LDA on r2SCAN+rVV10 geometries predicts that a freestanding HfO₂ membrane with (010) faces and 6 cation layers, derived from the polar oIII polymorph (Pca2_1) (polar axis c, 2×1 cell, bare, doped with 2 Y for Hf and 1 O vacancy per 53 Å² cell, dopants in the second cation layer at the face with the higher vacuum level before doping) (remark: the same calculation in r2SCAN+rVV10 missed its lab check; includes the doped film's leaving its phase with the dopants in the middle) has a segregation energy from the film's middle (negative if favorable) of 0.328 eV per Y.

one-shot HSE06 on r2SCAN+rVV10 orbitals and geometries gives a free-standing (-111) film of 6 cation layers cut from monoclinic (P21/c) ZrO2 (bare, doped with 1 Y for Zr and 1 interstitial H per 44 Å² cell, dopants in the outermost cation layer) (remark: the same calculation in r2SCAN+rVV10 missed its lab check) a segregation energy from the film's middle (negative if favorable) of -1.665 eV per Y.

one-shot HSE06 on r2SCAN+rVV10 orbitals and geometries predicts that a free-standing (110) film of 6 cation layers cut from rutile (P42/mnm) TiO2 (2×1 cell, bare, doped with 2 Y for Ti and 1 O vacancy per 38 Å² cell, dopants in the outermost cation layer) (remark: the same calculation in r2SCAN+rVV10 missed its lab check; includes a lasting rearrangement of the host) has a segregation energy from the film's middle (negative if favorable) of -0.396 eV per Y.